Computed values

R-Nb2O5, biaxial ε_∥ = -1.5%, (100) plane by DD-r²SCANH -> calculated energy gap 4.49 eV; vs experiment: Nb2O5 (phase not stated): band gap 3.4 eV (n-type)